Calculated properties

rev-vdW-DF2 run on NHNH/Mo(111) adsorption system (remark: this method missed its lab check on binding energies) finished: harmonic Gibbs free energy of adsorption at 10 Pa and 200 °C = -1.75 eV, harmonic Gibbs free energy of adsorption at 10 Pa and 300 °C = -1.49 eV, harmonic Gibbs free energy of adsorption at 10 Pa and 400 °C = -1.24 eV
optB88-vdW//rev-vdW-DF2 run on Ta(NH2)Cl4 adsorbed on the nitrogen-terminated (10-11) face of epsilon-phase TaN (remark: the same calculation in rev-vdW-DF2 missed its lab check; a bond is so stretched that an adsorbate may be little more than its pieces; some starts fell apart, so it may be short-lived) finished: formation energy referenced to solid Ta and gas-phase HCl, NH3 and H2 = -8.67 eV